LaZr3 (P-6m2) / mBEEF / density of states N(E) averaged over approximately EF ± 0.2 eV: 1.091 states/eV per atom / mean magnitude of the group velocity on the Fermi surface: 2.726 10⁵ m/s
Sc2NiP (Amm2) / r2SCAN+rVV10 / density of states N(E) averaged over approximately EF ± 0.2 eV: 0.572 states/eV per atom / mean magnitude of the group velocity on the Fermi surface: 2.809 10⁵ m/s